{"formula": "Zr2Co2Al", "sg": "Immm", "case": "(100) surface, 8.0 Å film", "xc": "HSE06 hybrid DFT", "remark": "doubtful: it includes the strain energy of another functional's geometry", "γ_surf [J m-2]": 2.0}
{"formula": "tin platinum sulfide Sn3PtS8", "sg": "P2/m", "xc": "MS-PBEl", "hole effective mass (harmonic mean over directions) [m0]": 1.769}
{"formula": "CaZn2Ga3 intermetallic", "sg": "P6/mmm", "case": "Au(Zn), 1 of 12 replaced", "xc": "r2SCAN+SOC", "electronic DOS in a window of about ±0.4 eV centered on the Fermi energy [states/eV per atom]": 0.313}
{"formula": "tantalum niobium phosphide TaNbP2", "sg": "Pc", "case": "(010) face, 9.4 Å thick", "xc": "DFT-LDA", "work function φ [eV]": 4.1}